When the C-O pair (interstitial C and interstitial O) in Cu in Fm-3m (108-site supercell, 3.75 Å apart, sharing 1 host neighbour, C beside 6 Cu, O beside 6 Cu) is calculated with r²SCAN, the V_rel(pair) − ΣV_rel(isolated defects) is 0.2 Å3, the maximum host-atom displacement is 0.24 Å, the C Bader charge is -0.93 e, the shortest C-Cu interatomic distance is 1.85 Å, the O Bader charge is -1.15 e and the shortest O-Cu interatomic distance is 1.89 Å.